According to r2SCAN+rVV10, the As3Ga4Sb(100) surface (#215) has a surface energy of 0.98 J/m².